Simulation summary

| compound | space group | method | lattice constant a [Å] | lattice parameter c [Å] | density [g cm⁻³] | nearest-neighbor distance averaged over all atoms [Å] | minimum first-shell distance around W [Å] | d_max from W to its first coordination shell [Å] |
|---|---|---|---|---|---|---|---|---|
| ordered W0.75Mo0.25Se0.5Te1.5 | P3m1 | r2SCAN+rVV10 | 3.474 | 27.93 | 8.937 | 2.676 | 2.571 | 2.712 |